Calculated properties

compound; symmetry; functional; V/N [A^3/atom]
BiSb3Se4Te2; Pm, no. 6; r2SCAN+rVV10; 29.6